DFT results

α-cristobalite SiO2(101) with 4.9 single silanols per nm², ordered monolayer of the aminosilane C15H35NOSi (O-H* + R-SiMe2(NMe2) → O-SiMe2R* + HNMe2, R = 11-hydroxyundecyl), 2.45 molecules per nm², 2 per cell / rev-vdW-DF2 / tail gauche bond count: 0 per cell / average number of molecule–surface bonds: 1 per molecule / average Si–O bond length (molecule–surface): 1.68 Å
amorphous multicomponent oxide with In, Ga and Zn cations in a mole ratio of 2:1:3, O atom (of a hydroxyl; neighbours Zn at 1.89 Å (which has 4 O), Zn at 2.04 Å (5 O), In at 2.30 Å (6 O); H at 0.970 Å; 0.97 Å from the defect) at interstitial H (charge +1; as a hydroxyl; nearest metals Zn at 2.3 Å, Zn at 2.4 Å, Ga at 2.5 Å, In at 2.9 Å and In at 2.9 Å) / r²SCAN (remark: such values missed their lab check; a learned potential made the glass) / nuclear quadrupole coupling constant C_Q of ¹⁷O: -6.22 MHz / asymmetry parameter of the nuclear quadrupole interaction: 0.39
reaction Mo(C2H4)Cp2Cl* → MoCp2Cl* + C2H4* on Mo(110) / harmonic transition-state theory on RPBE//rev-vdW-DF2 / decadic logarithm of the forward rate coefficient in s⁻¹ at 200 °C: 8.3 / decadic logarithm of the forward rate coefficient in s⁻¹ at 300 °C: 9.1 / decadic logarithm of the forward rate coefficient in s⁻¹ at 400 °C: 9.7 / log10 of the backward rate constant in site⁻¹ s⁻¹ at 300 °C and unit coverages: 7.3
gas-phase reaction [Mg(SiH3)2]2 → 2 Mg(SiH3)2 / r²SCAN-D4//PBE0-D3(BJ) (remark: not checked against measurements) / 298 K dissociation enthalpy: 97.5 kJ mol⁻¹
CH3N(CH3)CHC(CH3)(O)O/Cu(111) adsorption system / RPBE//rev-vdW-DF2 (remark: the same calculation in rev-vdW-DF2 missed its lab check) / energy of formation from CH4(g), NH3(g), H2O(g) and H2(g): 8.49 eV
elementary step cyclo[CCHCHCHCHCH]_ads → cyclo[CCCHCHCHCH]_ads + H_ads at the Al-terminated Al3Ti(110) surface / harmonic transition-state theory on r²SCAN+rVV10//rev-vdW-DF2 (remark: the same calculation in rev-vdW-DF2 missed its lab check on barriers) / decadic logarithm of the forward rate coefficient in s⁻¹ at 200 °C: 4.8 / decadic logarithm of the forward rate coefficient in s⁻¹ at 300 °C: 6.2 / decadic logarithm of the forward rate coefficient in s⁻¹ at 400 °C: 7.2 / log10 of the backward rate constant in site⁻¹ s⁻¹ at 300 °C and unit coverages: 8.5
phosphorus-doped oxide (PSG) with 1 P per 8 Si (Si32P4O74 cell), one H2 molecule, at the minimum-energy site of one simulation cell, centre 2.94 Å from the closest atom of the guest-free glass, closest contact H···O = 2.60 Å / r²SCAN+rVV10 (remark: not checked against measurements; the glass is a bond-switching model) / energy of solution from the gas phase (negative if energetically favourable): -0.13 eV / zero-point energy (ZPE) contribution to the energy of solution: 0.06 eV
aqueous-phase reaction between HF and InCl2(NH2)(H2O) forming NH3 and InFCl2(H2O), solutes in molecular (undissociated) form, 1 M in pure water, implicit solvation only / ωB97M-V/C-PCM//B3LYP-D4 (remark: checked against only a few measurements) / free energy of reaction ΔG_r (T = 25 °C): 15.5 kJ mol⁻¹
clean Si0.5Ge0.5(001)-2×1, band of the Si-H stretch of SiH3 bonded to Si (one mode per cell) at the reacting site after the step SiH4(g) → SiH3* + H* (at the two atoms of one dimer (bare Si and bare Si)), slab model with a cell area of 2.5 nm² / PBEsol (remark: not checked against measurements; the product may have lower forms) / per-cell infrared absorption intensity for light polarized normal to the surface: 9.3 km/mol
monoclinic hafnia, hafnium vacancy defect, spin magnetic moments of 0 and 1 μB in charge states -2 and -3, respectively, metastable in charge state -3 / HISS (remark: one charge is never the lowest (negative U); a lower electronic state was found; one vibration describes it poorly; such values missed their lab check) / S_HR in charge state -2, from the geometry of charge state -3: 39 / effective mode energy in charge state -2, one-dimensional -2/-3 configuration coordinate: 99 meV / S_HR in charge state -3, from the geometry of charge state -2: 130 / effective mode energy in charge state -3, one-dimensional -2/-3 configuration coordinate: 32 meV
near-interface V_Ge in a SiO2/Si0.75Ge0.25(001) stack (Si0.75Ge0.25 strained to the Si lattice), 7.7 Å into the Si0.75Ge0.25 from interface 1, at a site bonded to 1 Ge + 3 Si, Fermi level at the VBM of Si0.75Ge0.25, against Ge / HISS (remark: one site in one model; not checked against measurements) / E_form(q = +1): 4.19 eV / E_form(q = 0): 4.47 eV
zinc telluride (ZnTe) (F-43m), Li interstitial at the (111) intrinsic stacking fault, charge state +1 / PBEsol on r²SCAN geometries (remark: not checked against measurements) / minimum segregation energy over sites in the planar fault, for the side of the polar fault on which the defect has the lower energy, negative if bound to the fault: -0.022 eV